Calculated properties

GaAs: GaAs with 2 N and 1 H added, and 2 As and 1 Ga removed, in charge state −2, structure 792514
functional: PBEsol
energy relative to the initial configuration: 0.78 eV

Cu: the Cu(111) surface with 2 Si and 2 H added, structure d6472e
functional: PBEsol
energy relative to the initial configuration: -0.49 eV

Si: silicon with 2 Pt and 2 H added, structure 507383
functional: PBEsol
energy relative to the initial configuration: -1.54 eV

In2O3: In2O3 with 1 Ga, 1 O and 1 H added, and 1 In removed, in charge state +1, structure e79d86
functional: PBEsol
energy relative to the initial configuration: -0.29 eV

GaN: GaN with 2 N and 2 H added, in charge state +2, structure 2cc957
functional: PBEsol
energy relative to the initial configuration: -0.46 eV

SiO2: α-quartz with 1 C, 2 O and 1 H added, and 1 Si removed, in charge state +1, structure 526f69
functional: PBEsol
energy relative to the initial configuration: -0.44 eV

Ge: germanium with 1 B, 1 C and 1 H added, and 2 Ge removed, structure 87a37b
functional: DFT (r2SCAN)
energy relative to the initial configuration: -0.47 eV

MgO: MgO with 4 H added and 1 Mg removed, in charge state +2, structure ef81d2
functional: PBEsol
energy relative to the initial configuration: 0.03 eV